Computed values

* CuCo (space group P4/mmm): PBE total magnetic moment per atom 0.84 μ_B/atom
* rock-salt ZrN (space group Fm-3m), (001) surface, 13.8 Å film: r2SCAN workfunction 2.20 eV; vs lab value: ZrN (Fm-3m): work function 3.9 eV
* (001) bcc iron surface (space group Im-3m), 5.7 Å thin film: PBEsol density of electronic states g(E) within roughly 0.2 eV on either side of the Fermi level 1.421 states/eV per atom, spin polarization near the Fermi level -64.26 %, largest atomic spin magnetic moment 2.938 μB
* Sn4RuMg (space group I4/mcm), neutral point defect V(Mg), 24-atom supercell, referenced to the pure elements: PBE (remark: doubtful) E_form 0.70 eV
* W3Ge2Si4 (space group C2/m): PBEsol lowest optical-branch frequency at the BZ center (negative for an imaginary mode) 144.6 cm⁻¹
* (110) AgPS3 surface (space group C2/m), 5.7 Å thin film: PBE+D3 IP 5.74 eV
* (010) Ti3HfN2 surface (space group Amm2), 3.5 Å thin film: r2SCAN workfunction 3.76 eV
* CoTi5 (space group R-3m): PBE out-of-plane (c-axis) ρλ product 10.39 10⁻¹⁶ Ω m²